RPA@r2SCAN gives SrZrNi2 in P4/mmm a formation energy from the elements of -0.14 eV/atom.
r2SCAN+SOC gives Sc₄Sb₃Se in No. 25 a formation energy from the elements of -1.30 eV/atom.
r2SCAN gives Pt₃Ag in No. 187 a formation energy from the elements of 0.01 eV/atom.
rVV10 gives V₂STe₃ in No. 164 a formation energy from the elements of -0.39 eV/atom.
r2SCAN predicts that LaAgOS in P4/nmm has a formation energy from the elements of -2.26 eV/atom.
PET-MAD-S 1.6 (machine-learned potential) predicts that Na2SnGeI6 in R3 has a formation energy from the elements of -0.96 eV/atom.
HSE06 gives TiWN₂ in No. 25 (remark: doubtful: it includes the strain energy of another functional's geometry) a formation energy from the elements of -1.13 eV/atom.
r2SCAN+SOC predicts that Fr₂TlInCl₆ in No. 225 has a formation energy from the elements of -1.74 eV/atom.
PBEsol gives In₂GaSbAs₂ in No. 44 a formation energy from the elements of -0.18 eV/atom.
MACE-MPA-0 (machine-learned potential) gives Co₉CuPd₂ in No. 71 a formation energy from the elements of 0.09 eV/atom.
r2SCAN predicts that Ti₄CoIrAl₄ in No. 2 has a formation energy from the elements of -0.50 eV/atom.
PET-OMat-S+D3(BJ) (machine-learned potential) gives CsRbCd2As2 in P-3m1 a formation energy from the elements of -0.35 eV/atom.
MACE-MPA-0 (machine-learned potential) gives Ba₂SrH₃O₃Br₃ in No. 146 a formation energy from the elements of -2.16 eV/atom.
PBEsol gives MgZnO₂ in No. 31 a formation energy from the elements of -2.04 eV/atom.
PET-OMAD-S (machine-learned potential) predicts that InAl₂P₂Sb in No. 8 has a formation energy from the elements of -0.30 eV/atom.
PET-MAD-S 1.6 (machine-learned potential) gives In₃AlAs₃Sb in No. 160 a formation energy from the elements of -0.34 eV/atom.
SOGGA predicts that Al3BNP3 in Cm has a formation energy from the elements of -0.37 eV/atom.
LAK predicts that Zr₃TiPd₂ in No. 38 (remark: doubtful: it includes the strain energy of another functional's geometry) has a formation energy from the elements of -0.36 eV/atom.
r2SCAN predicts that W₂Ru₂CN in No. 6 has a formation energy from the elements of 0.12 eV/atom.
PBEsol predicts that K2NiF4-type rubidium tetrachlorocadmate has a formation energy from the elements of -1.66 eV/atom.
SevenNet-0 (machine-learned potential) gives AlB₂P₂As in No. 44 a formation energy from the elements of -0.23 eV/atom.
PBEsol predicts that HfVCN in No. 187 has a formation energy from the elements of -1.00 eV/atom.
PBEsol gives Ba₂CuAgO₃ in No. 8 a formation energy from the elements of -1.61 eV/atom.
PBEsol gives NaLaTe₂ in No. 164 a formation energy from the elements of -1.33 eV/atom.